{"formula": "single H substituting for one O in amorphous In–Sb oxide of composition In:Sb = 5:1", "case": "no. of sampled sites that can trap electrons: 6, Fermi level position: CBM", "xc": "r²SCAN", "remark": "a learned potential made the glass; not checked against measurements", "fraction of sites with stable charge state +1 [%]": 100}